Computed values

BaF2(111) [Fm-3m] on top of InAs(111)A [F-43m], lattice match 2
functional: r²SCAN+rVV10 with HSE06 band edges
valence offset (film less substrate): -5.66 eV
conduction offset (film less substrate): 2.88 eV

HfO2(100) [P4_2/nmc] on top of Lu2Sn2O7(110) [Fd-3m]
functional: r²SCAN+rVV10 with HSE06 band edges
valence offset (film less substrate): 0.131 eV
conduction offset (film less substrate): 1.98 eV

PdSe2(001) [Pbca] on top of InP(100) [F-43m]
functional: r²SCAN+rVV10 with HSE06 band edges
valence offset (film less substrate): 0.179 eV

P(010) [Cmce] on top of GaN(11-20) [P6_3mc]
functional: r²SCAN+rVV10 with HSE06 band edges
valence offset (film less substrate): 2.07 eV
conduction offset (film less substrate): -0.737 eV

XeIF7(110) [I4/m] on top of Ca2ZnN2(001) [I4/mmm], lattice match 2
functional: r²SCAN+rVV10 with HSE06 band edges
valence offset (film less substrate): -0.646 eV
conduction offset (film less substrate): 2.45 eV

P-3m1 SrMg2N2(0001) on R-3 MgPSe3(0001)
functional: r²SCAN+rVV10 with HSE06 band edges
valence offset (film less substrate): 2.02 eV
conduction offset (film less substrate): 1.96 eV

C2221 Y3TaO7(110) on Fm-3m PbSe(111), fit 2
functional: r²SCAN+rVV10 with HSE06 band edges
valence offset (film less substrate): -3.02 eV
conduction offset (film less substrate): 1.74 eV

NaH(100) [Fm-3m] on top of ZnO(10-10) [P6_3mc]
functional: r²SCAN+rVV10 with HSE06 band edges
valence offset (film less substrate): -0.498 eV
conduction offset (film less substrate): 1.88 eV